Calculated properties

We ran HSE06 on an As antisite on the Si site in chalcopyrite CdSiAs<sub>2</sub> [I-42d, #122] and found that its (+1/0) thermodynamic transition level above the valence band edge is 1.11 eV, its (+1/0) thermodynamic transition level below the conduction band edge is 0.32 eV, its (0/−1) thermodynamic transition level above the valence band edge is 1.27 eV and its (0/−1) thermodynamic transition level below the conduction band edge is 0.16 eV.
We ran r2SCAN+U on A-site-ordered perovskite PrCu3Fe4O12 (at 300 K) and found that its 50% quantile of the κ<sub>L</sub>-weighted phonon frequency distribution is 65 1/cm and its 90% quantile of the κ<sub>L</sub>-weighted phonon frequency distribution is 193 1/cm.
We ran r2SCAN+SOC on Sc3CoNi8 [R3m] and found that its magnetic anisotropy constant K is -0.076 MJ/m³ and its MAE is -0.073 meV per magnetic atom.
When Sr<sub>3</sub>PBr<sub>3</sub> [I4<sub>1</sub>32, #214] (at 300 K) is calculated with r2SCAN+rVV10, the phonon frequency below which 50% of the heat is carried for a grain size of 100 nm is 43 1/cm and the phonon frequency below which 90% of the heat is carried for a grain size of 100 nm is 101 1/cm.
When Ba<sub>2</sub>Pd<sub>3</sub>PtIn<sub>4</sub> [P-4m2, #115] is calculated with r²SCAN, the quadrupole asymmetry parameter for barium is 0.14, the electric field gradient (EFG) V<sub>zz</sub> at platinum nuclei is 20.0 ×10²¹ V/m² and the quadrupole asymmetry parameter for platinum is 0.00.
We ran HSE06+SOC on Heusler LiAg<sub>2</sub>In [Fm-3m, #225] and found that its electrical conductivity per relaxation time σ/τ of the undoped material at 300 K is 1500 ×10¹⁸ per Ω m s, its electrical conductivity per relaxation time σ/τ of the undoped material at 600 K is 1500 ×10¹⁸ per Ω m s and its electrical conductivity per relaxation time σ/τ of the undoped material at 900 K is 1500 ×10¹⁸ per Ω m s.
We ran r2SCAN+U on EuCoGe<sub>3</sub> [I4mm, #107] and found that its Curie–Weiss θ is -30 K.
We ran r2SCAN+rVV10 on In(101) on an α-silicon nitride-structured Si<sub>3</sub>N<sub>4</sub>(10−10) substrate (remark: this method failed its lab check) and found that its ideal work of separation is 1.19 J/m2.
We ran r2SCAN+rVV10 on HgCd<sub>2</sub>Se<sub>2</sub>S [Cmc2<sub>1</sub>, #36] and found that its RMS atomic displacement (Hg, a axis, 298 K) is 0.189 Å, its √⟨u_b²⟩ of Hg at 298 K is 0.184 Å, its Hg c-axis RMS displacement at 298 K is 0.184 Å, its RMS atomic displacement (Cd, a axis, 298 K) is 0.150 Å, its √⟨u_b²⟩ of Cd at 298 K is 0.153 Å and its Cd c-axis RMS displacement at 298 K is 0.158 Å.
When a F-for-O substitution in pseudowollastonite-type BaGeO<sub>3</sub> [C2/c, #15] (site 8f at 0.22 0.41 0.39, in the growth that favours it most) is calculated with r2SCAN with HSE06 band edges, the formation energy for E<sub>F</sub> in the middle of the band gap is 0.37 eV.
We ran GW (G0W0 from r2SCAN) on Ag<sub>2</sub>MgGeTe<sub>4</sub> [I-42m, #121] and found that its computed E<sub>g</sub>^dir is 0.96 eV, its computed energy gap including spin-orbit interaction is 0.78 eV and its computed direct gap E<sub>g</sub>,dir with spin-orbit coupling included is 0.78 eV.
When the 197Au Mössbauer spectrum of RhAuZn6 [Fmmm] is calculated with r²SCAN, the Mössbauer quadrupole splitting of gold is -2.13 mm/s, the electric field gradient (EFG) V<sub>zz</sub> at gold nuclei is -19.6 ×10²¹ V/m² and the quadrupole asymmetry parameter for gold is 0.37.
We ran r2SCAN+rVV10 on CdSe [P63mc] and found that its one-dimensional rms displacement of Se atoms at 0 K is 0.047 Å.
We ran r²SCAN on TiCo<sub>3</sub>/6H-SiC(0001) and found that its interfacial energy σ is 1.47 J/m2.
When the 197Au Mössbauer spectrum of Pd7AuGa2 [I4/mmm] is calculated with r²SCAN, the Mössbauer quadrupole splitting of gold is 0.05 mm/s.
We ran r²SCAN on a neutral missing Ru atom in pyrochlore Gd<sub>2</sub>Ru<sub>2</sub>O<sub>7</sub> (Ru-rich) and found that its defect formation energy (no ionic relaxation) is 6.72 eV.
We ran r²SCAN on Ba<sub>4</sub>IrAu [I4/mcm, #140] and found that its quadrupole asymmetry parameter for barium is 0.89, its electric field gradient (EFG) V<sub>zz</sub> at iridium nuclei is -14.8 ×10²¹ V/m² and its quadrupole asymmetry parameter for iridium is 0.73.
When Ni on V's site in LaV2O6(IO3) [Pbcm] (site 4c at 0.47 0.25 0) is calculated with r2SCAN with HSE06 band edges, the (+1/0) thermodynamic transition level above the valence band edge is 1.85 eV and the (+1/0) thermodynamic transition level below the conduction band edge is 2.10 eV.
We ran r2SCAN+rVV10 with HSE06 band edges on Ia-3d Y3Al5O12(110) on Pbca ZnSb(010) (remark: this method missed its lab check) and found that its conduction-band edge of the film above that of the substrate is 2.14 eV.
When ScCo<sub>4</sub>Si<sub>2</sub> [P4<sub>2</sub>/mnm, #136] is calculated with r2SCAN+SOC, the magnetic anisotropy constant K is 1.00 MJ/m³, the MAE is 0.14 meV per magnetic atom, the anisotropy field is 3.4 T, the magnetic hardness parameter is 1.53 and the upper bound on (BH)_max is 107 kJ/m³.
When Hf<sub>4</sub>VIr<sub>3</sub> [I4/mmm, #139] is calculated with r²SCAN, the absolute value of eQV_zz/h at the vanadium nucleus is 0.108 MHz.
We ran r2SCAN+SOC on electrons in C8H10K2N2Zn [C2/c] and found that its maximum power factor divided by relaxation time at 300 K is 7.1 ×10¹⁰ W/(m K² s), its maximum power factor divided by relaxation time at 600 K is 8.4 ×10¹⁰ W/(m K² s) and its maximum power factor divided by relaxation time at 900 K is 10 ×10¹⁰ W/(m K² s).
When Y<sub>3</sub>Pd<sub>2</sub>PtSn<sub>3</sub> [P-62m, #189] is calculated with r²SCAN, the electric field gradient (EFG) V<sub>zz</sub> at platinum nuclei is 4.00 ×10²¹ V/m² and the quadrupole asymmetry parameter for platinum is 0.00.
When TiPtGa [P63/mmc] is calculated with r²SCAN, the electric field gradient (EFG) V<sub>zz</sub> at platinum nuclei is 26.1 ×10²¹ V/m² and the quadrupole asymmetry parameter for platinum is 0.00.